Computed values

At the PBEsol level, Sr4GeS5 (space group #79) shows a calculated smallest direct gap of 2.500 eV.

According to r2SCAN+rVV10, GaAl3As3Sb (space group #8) (biaxially strained by -1.5% in the (100) plane) has a calculated smallest direct gap of 1.185 eV.

According to HSE12s, cubic indium(III) nitride has a calculated smallest direct gap of 0.698 eV. As measured, InN (F-43m) has a band gap of 0.61 eV (zincblende, direct).

According to LDA, Rb2LiAsF6 (space group Fm-3m) has a calculated smallest direct gap of 4.840 eV.

At the HSE06 level, RbMgSbCl6 (space group #149) (using the RbMgSbBr6 cell parameters) shows a calculated smallest direct gap of 4.371 eV.

At the HSE06 level, MgTe2 (space group Pnnm) shows a calculated smallest direct gap of 1.473 eV.

According to r2SCAN, Y2SiMoO8 (space group #82) has a calculated smallest direct gap of 2.781 eV.

At the r2SCAN level, InGa2P3 (space group #20) shows a calculated smallest direct gap of 1.710 eV.

According to DD-r2SCANH, Ca2PtO4 (space group Cmmm) has a calculated smallest direct gap of 4.333 eV.

According to HSE12, Ag2CdGeTe4 (space group #121) has a calculated smallest direct gap of 0.859 eV.

At the HSE06 level, AlB3N4 (space group P-43m) (-1% uniaxial strain along [110]) shows a calculated smallest direct gap of 4.871 eV.

According to HSE06, CsRbH2S2 (space group #6) (biaxially strained by +1.5% in the (100) plane) has a calculated smallest direct gap of 4.101 eV.